First-principles data

compound  space group  case  experiment  method  result
AlSi3Ti2  Amm2, orthorhombic  -  -  DFT-r2SCAN  mass density 3.94 g/cm^3; E_compound − E_competing phases 7 meV atom⁻¹; crystal binding energy relative to isolated atoms 5.05 eV atom⁻¹; N(EF) 0.33 per eV per atom
α-germanium telluride  -  -  density 6.14 g/cm³, cohesive energy 589 kJ/mol (heats of formation)  r2SCAN+rVV10  mass density 6.12 g/cm^3; crystal binding energy relative to isolated atoms 3.33 eV atom⁻¹
CdCsSb  P213, cubic  -  -  r2SCAN+rVV10  mass density 5.20 g/cm^3; crystal binding energy relative to isolated atoms 2.10 eV atom⁻¹
CuNa2S4Ta  I-42m, tetragonal  -  -  DFT-r2SCAN  mass density 4.30 g/cm^3; E_compound − E_competing phases 71 meV atom⁻¹; crystal binding energy relative to isolated atoms 4.30 eV atom⁻¹
BeCl6Cs2Mn  Fm-3m, cubic  -  -  r2SCAN+rVV10  mass density 3.79 g/cm^3; E_compound − E_competing phases 165 meV atom⁻¹; crystal binding energy relative to isolated atoms 3.55 eV atom⁻¹
Pd2Si2Th  I4/mmm, tetragonal  -  -  DFT-PBEsol  mass density 9.53 g/cm^3; N(EF) 0.45 per eV per atom
2H graphite (carbon)  -  -  density 3.52 g/cm³ (hexagonal diamond (lonsdaleite, 2H), theoretical density from lattice constants), cohesive energy 715 kJ/mol (graphite, atomization enthalpy at 298 K)  r2SCAN+rVV10  mass density 2.28 g/cm^3; E_compound − E_competing phases 0 meV atom⁻¹; crystal binding energy relative to isolated atoms 7.71 eV atom⁻¹; N(EF) 0.00 per eV per atom
Ge2Y2Zn  P4/mbm, tetragonal  -  -  DFT-r2SCAN  mass density 6.09 g/cm^3; E_compound − E_competing phases 66 meV atom⁻¹; crystal binding energy relative to isolated atoms 4.29 eV atom⁻¹; N(EF) 0.28 per eV per atom
CuNd2RbS4  Cmcm, orthorhombic  -  -  DFT-r2SCAN  mass density 4.64 g/cm^3; E_compound − E_competing phases -23 meV atom⁻¹
CsInO2  I-42d, tetragonal  -  -  DFT-r2SCAN  mass density 5.52 g/cm^3; E_compound − E_competing phases 2 meV atom⁻¹; crystal binding energy relative to isolated atoms 3.87 eV atom⁻¹
niobium trisulfide  Pnma, orthorhombic  -  NbS3 (distorted ZrSe3 type, P-1): density 4.143 g/cm³  r2SCAN+rVV10  mass density 3.88 g/cm^3; E_compound − E_competing phases 34 meV atom⁻¹; crystal binding energy relative to isolated atoms 4.94 eV atom⁻¹
LaLi2SbTe4  C2, monoclinic  -  -  DFT-r2SCAN  mass density 5.16 g/cm^3; E_compound − E_competing phases 49 meV atom⁻¹; crystal binding energy relative to isolated atoms 3.37 eV atom⁻¹
AlNi2Si3  C2221, orthorhombic  -  -  DFT-r2SCAN  mass density 4.90 g/cm^3; crystal binding energy relative to isolated atoms 4.90 eV atom⁻¹; N(EF) 0.16 per eV per atom
HgIn4P4S  R3m, rhombohedral  -  -  r2SCAN+rVV10  mass density 5.31 g/cm^3; E_compound − E_competing phases 26 meV atom⁻¹; crystal binding energy relative to isolated atoms 3.20 eV atom⁻¹
BNbSi  Cmcm, orthorhombic  -  -  DFT-r2SCAN  mass density 6.22 g/cm^3; E_compound − E_competing phases 40 meV atom⁻¹; crystal binding energy relative to isolated atoms 6.37 eV atom⁻¹; N(EF) 0.13 per eV per atom
Ga2Ir3La  P6/mmm, hexagonal  -  -  DFT-r2SCAN  mass density 13.39 g/cm^3; N(EF) 0.62 per eV per atom
ordered Rb0.5Na0.5H  R-3m, rhombohedral  -  -  r2SCAN+rVV10  mass density 2.36 g/cm^3; E_compound − E_competing phases 61 meV atom⁻¹; crystal binding energy relative to isolated atoms 1.89 eV atom⁻¹
Sr2PtAs  Fm-3m  -  -  DFT-r2SCAN  mass density 7.13 g/cm^3; E_compound − E_competing phases 300 meV atom⁻¹; crystal binding energy relative to isolated atoms 3.93 eV atom⁻¹; N(EF) 0.81 per eV per atom
Cd4LaPd2Pt2  I4/mmm, tetragonal  -  -  DFT-PBEsol  mass density 11.42 g/cm^3; N(EF) 0.36 per eV per atom
LiSrP  P63/mmc  -  -  DFT-r2SCAN  mass density 3.13 g/cm^3; E_compound − E_competing phases -69 meV atom⁻¹; crystal binding energy relative to isolated atoms 3.41 eV atom⁻¹
NaScSe2  P3m1, trigonal  -  -  r2SCAN+rVV10  mass density 3.73 g/cm^3; E_compound − E_competing phases 99 meV atom⁻¹; crystal binding energy relative to isolated atoms 4.44 eV atom⁻¹
AsNaTe2  R-3m, rhombohedral  -  -  DFT-r2SCAN  mass density 5.11 g/cm^3; E_compound − E_competing phases 51 meV atom⁻¹; crystal binding energy relative to isolated atoms 2.53 eV atom⁻¹
BaH3Ni  Pm-3m, cubic  -  -  DFT-r2SCAN  mass density 5.87 g/cm^3; crystal binding energy relative to isolated atoms 3.10 eV atom⁻¹; N(EF) 0.228 per eV per atom
AsKS2  P21/c, monoclinic  no spin  -  r2SCAN+rVV10  mass density 2.71 g/cm^3; crystal binding energy relative to isolated atoms 3.30 eV atom⁻¹